Calculated properties

Ga2AlBN4 (Cm), at 6 GPa; rVV10; lattice parameter along the a axis: 12.83 Å; unit cell dimension b: 2.925 Å; unit cell dimension c: 5.251 Å; D_calc: 4.311 g/cm³; mean NN distance: 1.685 Å; shortest N–neighbor distance in the first coordination shell: 1.419 Å
silver copper selenide (AgCuSe) (P4/nmm, #129), [110] axis strained uniaxially by +1.5%; PBEsol; lattice parameter along the a axis: 4.078 Å; unit cell dimension c: 6.095 Å; D_calc: 8.207 g/cm³; mean NN distance: 2.610 Å; shortest Ag–neighbor distance in the first coordination shell: 2.689 Å; longest Ag bond length in the first coordination shell: 2.933 Å; vs experiment: unstrained AgCuSe (tetragonal, P4/nmm): density = 7.91 g/cm³; unstrained AgCuSe (eucairite, P4/nmm): a = 4.07, c = 6.29 Å
O3 Sb2 (P-3m1, #164), at p = 3 GPa; PBE; lattice parameter along the a axis: 3.797 Å; unit cell dimension c: 5.666 Å; D_calc: 6.844 g/cm³; mean NN distance: 2.268 Å; average distance from the Sb site to its 7 nearest neighbors: 2.412 Å; vs experiment: O3 Sb2 (valentinite, Pccn) at ambient pressure: density = 5.76 g/cm³ (printed as specific gravity)
terbium manganese carbide (Tb4Mn3C6) (R-3m, #166); PBE; lattice parameter along the a axis: 5.335 Å; unit cell dimension c: 21.90 Å
Ge1 N4 Pb2 Zr1 (Cm, #8), biaxial ε∥ = -2%, (100) plane; PBEsol; lattice parameter along the a axis: 9.727 Å; unit cell dimension b: 5.810 Å; unit cell dimension c: 5.300 Å; D_calc: 8.292 g/cm³; mean NN distance: 2.001 Å; shortest N–neighbor distance in the first coordination shell: 1.829 Å
iron cobalt sulfide (FeCo3S8) (R-3, #148), biaxial ε∥ = +2%, (0001) plane; PBE; lattice parameter along the a axis: 7.897 Å; unit cell dimension c: 9.365 Å; D_calc: 4.818 g/cm³; mean NN distance: 2.219 Å; shortest S–neighbor distance in the first coordination shell: 2.112 Å; longest S bond length in the first coordination shell: 2.335 Å
cadmium tin oxide (CdSnO2) (P4mm, #99), at p = 1 GPa; r2SCAN+D3(BJ); lattice parameter along the a axis: 3.872 Å; unit cell dimension c: 4.333 Å; D_calc: 6.725 g/cm³; mean NN distance: 2.180 Å; shortest Sn–neighbor distance in the first coordination shell: 2.162 Å; longest Sn bond length in the first coordination shell: 2.162 Å
ordered In0.5Al0.5N (P3m1, #156), biaxial ε∥ = -0.5%, (0001) plane; PBEsol; lattice parameter along the a axis: 3.291 Å; unit cell dimension c: 5.465 Å; D_calc: 5.503 g/cm³; mean NN distance: 1.950 Å; shortest Al–neighbor distance in the first coordination shell: 1.865 Å; longest Al bond length in the first coordination shell: 1.978 Å
ordered W0.5Mo0.5Te2 (P-3m1, #164), [0001] axis strained uniaxially by +2%; rev-vdW-DF2; lattice parameter along the a axis: 3.531 Å; unit cell dimension c: 28.74 Å; D_calc: 8.459 g/cm³; mean NN distance: 2.735 Å; shortest Te–neighbor distance in the first coordination shell: 2.733 Å; longest Te bond length in the first coordination shell: 2.738 Å
C3 N1 Ta2 W2 (Fmm2, #42); PBE; lattice parameter along the a axis: 5.735 Å; unit cell dimension b: 5.926 Å; unit cell dimension c: 10.27 Å; D_calc: 14.84 g/cm³; mean NN distance: 2.213 Å; shortest N–neighbor distance in the first coordination shell: 2.233 Å
ordered PbZr0.5Ti0.5O3 (P4mm, #99), biaxial ε∥ = +0.8%, (001) plane; PBEsol; lattice parameter along the a axis: 4.026 Å; unit cell dimension c: 8.315 Å; D_calc: 8.002 g/cm³; mean NN distance: 2.073 Å; shortest O–neighbor distance in the first coordination shell: 1.779 Å; longest O bond length in the first coordination shell: 2.059 Å
ruthenium nickel silicide (RuNi3Si4) (Pm, #6), biaxial ε∥ = +0.5%, (001) plane; PBE; lattice parameter along the a axis: 5.475 Å; unit cell dimension b: 3.084 Å; unit cell dimension c: 6.008 Å; D_calc: 6.376 g/cm³; mean NN distance: 2.327 Å; shortest Si–neighbor distance in the first coordination shell: 2.304 Å